{"compound": "Sr3Ir3Ga8", "space_group": "Immm", "method": "DFT (r2SCAN)", "absorption of a small sphere in water (400 to 700 nm) [μm²/μm³]": 17, "absorption of a small sphere in water (700 to 1350 nm) [μm²/μm³]": 6.2}
{"compound": "Ni5FeSb", "space_group": "P4/mmm", "method": "DFT (r2SCAN)", "mean Bader charge (Fe) [e]": 0.54, "mean Bader charge (Ni) [e]": -0.15, "mean Bader charge (Sb) [e]": 0.19}
{"compound": "C18H17F3N2", "space_group": "P-1", "method": "r²SCAN+rVV10 shifted to the HSE06 gap", "onset of direct absorption at 1 per μm [eV]": 3.74, "calculated onset above band gap [eV]": 0.03, "onset of direct absorption at 10 per μm [eV]": 3.74, "direct absorption at 589 nm [per μm]": 0.00, "efficiency of an ideal solar cell 0.5 μm thick by direct absorption [%]": 0.4}
{"compound": "BaPtGe2", "space_group": "Cmcm", "method": "DFT (r2SCAN)", "quadrupole coupling size (Ge) [MHz]": 24.8, "highest NQR line (Ge) [MHz]": 4.10}
{"compound": "Ag2BaO2", "space_group": "I41/amd", "method": "r²SCAN + spin-orbit coupling", "r2SCAN gap with the coupling [eV]": 2.09}
{"compound": "YSc3Mg2", "space_group": "P4/mmm", "method": "DFT (r2SCAN)", "mean Bader basin volume (Y) [Å³]": 25.7, "mean Bader basin volume (Sc) [Å³]": 22.4, "mean Bader basin volume (Mg) [Å³]": 28.2}
{"compound": "Co5CaAs3", "space_group": "Cmcm", "method": "DFT (r2SCAN)", "states at the Fermi level per eV per atom of its element (Ca 3d)": 0.12, "states at the Fermi level per eV per atom of its element (Co 3d)": 0.51, "states at the Fermi level per eV per atom of its element (As 4s)": 0.012, "states at the Fermi level per eV per atom of its element (As 4p)": 0.13}
{"compound": "C17H14N2O", "space_group": "P-1", "method": "r²SCAN+rVV10", "nearest neighbours (H–N) [Å]": 1.02, "nearest neighbours (C–H) [Å]": 1.08, "nearest neighbours (C–N) [Å]": 1.16, "nearest neighbours (C–O) [Å]": 1.23, "nearest neighbours (C–C) [Å]": 1.36}
{"compound": "Na3CeF8", "space_group": "Pm-3m", "method": "DFT (r2SCAN)", "volume [Å³/atom]": 13.4}
{"compound": "CrPd12Cu3", "space_group": "P4/mmm", "method": "DFT (r2SCAN)", "electrons per atom (filled shells, Cr 3d)": 4.8, "band centre from the Fermi level (filled shells, Cr 3d) [eV]": -1.82, "electrons per atom (filled shells, Pd 4d)": 9.3, "band centre from the Fermi level (filled shells, Pd 4d) [eV]": -2.70, "electrons per atom (filled shells, Cu 3d)": 9.8, "band centre from the Fermi level (filled shells, Cu 3d) [eV]": -2.02}
{"compound": "Ni4N", "space_group": "Pm-3m", "method": "DFT (r2SCAN)", "states at the Fermi level [per eV per atom]": 0.89}
{"compound": "Mo5C2", "space_group": "C2/c", "method": "DFT (r2SCAN)", "interband ε2 (3 eV)": 24, "interband ε2 (5 eV)": 11}
{"compound": "FeMgAs2O7", "space_group": "P21/c", "method": "hybrid DFT (HSE06)", "sizes of the largest moments within atomic spheres (Fe) [μB]": 3.37}
{"compound": "BiAl2Au5", "space_group": "Immm", "method": "DFT (r2SCAN)", "remark": "elastically unstable", "elastic constant (C44) [GPa]": -32.1, "elastic constant (C55) [GPa]": 9.5, "elastic constant (C66) [GPa]": 17.6}
{"compound": "SbO5P", "space_group": "P212121", "method": "DFT (r2SCAN)", "electrons per atom (filled shells, Sb 5s)": 0.7, "band centre from the valence band top (filled shells, Sb 5s) [eV]": -9.22, "electrons per atom (filled shells, Sb 5p)": 1.1, "band centre from the valence band top (filled shells, Sb 5p) [eV]": -5.90, "electrons per atom (filled shells, P 3p)": 1.1, "band centre from the valence band top (filled shells, P 3p) [eV]": -5.49}
{"compound": "ZrPtAg", "space_group": "I4mm", "method": "DFT (r2SCAN)", "mean Bader charge (Zr) [e]": 1.79, "mean Bader charge (Pt) [e]": -1.34, "mean Bader charge (Ag) [e]": -0.46}
{"compound": "Ta3Fe", "space_group": "Pm-3n", "method": "DFT (r2SCAN)", "energy of formation [eV/atom]": 0.01}
{"compound": "Na5CrBr8", "space_group": "Cmmm", "method": "r²SCAN+U+rVV10", "energy above hull [meV/atom]": 21, "density [g/cm³]": 3.44}
{"compound": "Al3RuY3Ge2", "space_group": "P-62m", "method": "DFT (r2SCAN)", "resistivity times mean free path along worst axis [×10⁻¹⁶ Ω m²]": 78.2}
{"compound": "Hf(P2S6)2", "space_group": "I41/a", "method": "r²SCAN + spin-orbit coupling", "r2SCAN gap with the coupling [eV]": 2.16}
{"compound": "CuPtNi2", "space_group": "I4/mmm", "method": "DFT (r2SCAN)", "mean Bader basin volume (Ni) [Å³]": 10.5, "mean Bader basin volume (Pt) [Å³]": 17.0, "mean Bader basin volume (Cu) [Å³]": 10.3}
{"compound": "IrNi5Hf2", "space_group": "Pbam", "method": "DFT (r2SCAN)", "magnetisation [T]": 0.022, "spin polarisation at Fermi level [%]": -16}
{"compound": "MnSc7Br12", "space_group": "R-3", "method": "r²SCAN+rVV10", "nearest neighbours (Mn–Sc) [Å]": 2.41, "nearest neighbours (Sc–Br) [Å]": 2.68}
{"compound": "Ga4Ir3CoY2", "space_group": "P-4m2", "method": "DFT (r2SCAN)", "bulk modulus [GPa]": 142}
{"compound": "Sc6AsP2Se3", "space_group": "C2/m", "method": "DFT (r2SCAN)", "states at the Fermi level per eV per atom of its element (Sc 3d)": 0.66, "states at the Fermi level per eV per atom of its element (As 4s)": 0.004, "states at the Fermi level per eV per atom of its element (As 4p)": 0.070, "states at the Fermi level per eV per atom of its element (P 3p)": 0.046, "states at the Fermi level per eV per atom of its element (Se 4p)": 0.067}
{"compound": "Ga2CuSe4", "space_group": "I-42m", "method": "DFT (r2SCAN)", "volume [Å³/atom]": 23.4}
{"compound": "Ta3LaO9", "space_group": "P21/m", "method": "DFT (r2SCAN)", "mean electron mass [m_e]": 0.88}
{"compound": "KBiNO3Cl3", "space_group": "P21/c", "method": "r²SCAN shifted to the HSE06 gap + spin-orbit coupling", "onset of direct absorption at 1 per μm [eV]": 4.17, "calculated onset above band gap [eV]": 0.00, "onset of direct absorption at 10 per μm [eV]": 4.41, "direct absorption at 589 nm [per μm]": 0.00, "efficiency of an ideal solar cell 0.5 μm thick by direct absorption [%]": 0.0}
{"compound": "RhRu2Zr4", "space_group": "R-3m", "method": "DFT (r2SCAN)", "volume [Å³/atom]": 19.3}
{"compound": "Al2Hf5C3", "space_group": "R-3m", "method": "DFT (r2SCAN)", "mean interband ε2 from 800 to 2500 nm": 22}
{"compound": "Pd4TiSc3", "space_group": "I4/mmm", "method": "DFT (r2SCAN)", "remark": "metallic, and in good metals electrons carry most of the heat", "bulk over shear modulus": 3.67, "longitudinal sound speed [km/s]": 4.87, "transverse sound speed [km/s]": 2.18, "mean sound speed [km/s]": 2.46, "Debye temperature [K]": 283, "minimum lattice thermal conductivity [W/(m K)]": 0.77}
{"compound": "Co2Mg", "space_group": "P63/mmc", "method": "DFT (r2SCAN)", "magnetisation [T]": 0.94, "spin polarisation at Fermi level [%]": -48}